Computed values

tetragonal AcZn2PN4 [I-42m, #121], +1.5% biaxial strain in the (100) plane | HSE06+BSE | BSE refractive index at 589 nm 2.568
tetragonal AgInSnTe4 [I-4, #82] | DFT (r2SCAN) | conduction-band effective mass 0.12 m_0
monoclinic Al4GeO8 [C2/m, #12], +2% uniaxial strain along [100] | DSH | calculated band-gap energy 7.99 eV
α-AgAlO2 | hybrid DFT (HSE06) | calculated direct gap Eg,dir 4.188 eV
tetragonal SnGe2SiSe8 [P-4, #81] | PBEsol+D3(BJ) (remark: doubtful) | hole effective mass (harmonic mean over directions) 0.439 m_0
monoclinic Li2LaLuTe4 [P2/m, #10] | r2SCAN+D3(BJ) (remark: doubtful: it includes the strain energy of another functional's geometry) | formation enthalpy -1.52 eV per atom
SnHgSe2 [P63mc] | vdW-DF2 | conduction-band effective mass 1.20 m_0
rhombohedral NaCd2InBr6 [R3, #146] | DFT-PBEsol | volume per atom 29.9 Å^3/atom
tetragonal PtNiRu2 [P4/mmm, #123] | DFT-PBEsol | electronic DOS in a window of about ±0.4 eV centered on the Fermi energy 1.516 states/eV per atom | maximum phonon frequency at Γ (simulation cell) 254.0 cm-1
tetragonal Nb5TaSn2 [P-4m2, #115] | PET-OMAD-S (machine-learned potential) | formation enthalpy -0.20 eV per atom
orthorhombic PrMn2SiGe [Cmcm, #63] | hybrid DFT (HSE06) (remark: doubtful) | electronic DOS in a window of about ±0.4 eV centered on the Fermi energy 0.395 states/eV per atom | electron spin polarization in an energy window around EF -26.70 % | largest single-site spin moment (m_max) 3.521 μB
rhombohedral Mg3ZnGe2O8 [R-3m, #166] | WC | conduction-band effective mass 0.28 m_0
trigonal SrAl2H2 [P-3m1, #164], on the lattice of SrGa2H2 | DFT-PBEsol | avg. NN distance rNN 1.885 Å | mean first-shell distance at the Al site 1.720 Å
trigonal MoPt2Au2 [P-3m1, #164], +1% uniaxial strain along [1-100] | EAM (force field) | lowest Γ-point phonon frequency excluding acoustic modes (imaginary reported as negative) 28.35 cm-1
cubic Cd2AuAg [Fm-3m, #225] | hybrid DFT (HSE06) | electronic DOS in a window of about ±0.2 eV centered on the Fermi energy 0.220 states/eV per atom | average Fermi velocity 16.57 10⁵ m/s
tetragonal MgSeO4 [I-4, #82] | hybrid DFT (HSE06) | conduction-band effective mass 0.62 m_0
GaAlS3 [Cc], +1% uniaxial strain along [001] | DFT (r2SCAN) | volume per atom 22.1 Å^3/atom
hexagonal YAl2 [P6/mmm, #191], +2% biaxial strain in the (0001) plane, other dimensions held | DFT (r2SCAN) | avg. NN distance rNN 2.841 Å | distance from yttrium to the closest atom in its first coordination shell 3.205 Å | longest center-to-vertex distance in the Y coordination polyhedron 3.580 Å
orthorhombic Sc5Ga3N8 [Pmmm, #47] | DFT-PBEsol | conduction-band effective mass 0.24 m_0
rhombohedral Pb2CdSnTe4 [R-3m, #166] | DFT (r2SCAN) | hole effective mass (harmonic mean over directions) 0.247 m_0
monoclinic NiCu2 [C2/m, #12] | SevenNet-0 (machine-learned potential) | volume per atom 11.5 Å^3/atom
tetragonal SrAuCuSi2 [I-4m2, #119] | WC | volume per atom 18.4 Å^3/atom
orthorhombic KSiO2H [Cmcm, #63] | G0W0+BSE | binding energy of the first direct exciton 3.843 eV | E_opt (first bright exciton) 5.113 eV | BSE refractive index at 589 nm 1.420
MoSi [P213] | DFT-PBEsol | lowest Γ-point phonon frequency excluding acoustic modes (imaginary reported as negative) 132.9 cm-1
Pb4ZnS5 [I4] | DFT (LDA) | hole effective mass (harmonic mean over directions) 0.397 m_0
tetragonal Ga4Al2P3As3 [P-4m2, #115] | GFN1-xTB (tight binding) | Hill shear modulus 31.55 GPa | isotropic Young's modulus in the Voigt–Reuss–Hill (VRH) scheme 79.67 GPa | C11 105.5 GPa | C12 24.45 GPa | C13 40.01 GPa | C33 83.98 GPa
monoclinic GePbN2O [Cm, #8] | PET-MAD-S 1.6+D3(BJ) (machine-learned potential) | volume per atom 16.7 Å^3/atom
B2NP [P-4m2] | hybrid DFT (HSE06) | calculated band-gap energy 1.46 eV
Mo2B3 [Imm2] | PBEsol+DMFT | largest long-lived d-shell local moment in the paramagnetic state 0.040 μB | maximum equal-time d-shell moment 1.717 μB | mass enhancement factor 1.072
SnCd3SeTe3 [R3m] | DFT (r2SCAN) | volume per atom 34.3 Å^3/atom
rhombohedral RbAu3Si [R3m, #160], +1.5% biaxial strain in the (11-20) plane, other dimensions held | DFT (LDA) | ΔE vs. the undeformed cell 4.719 meV per atom | direction-averaged in-plane stress σip (positive for tension) 2.280 GPa
monoclinic LuWN3 [P2_1/m, #11] | MS0 | hole effective mass (harmonic mean over directions) 0.724 m_0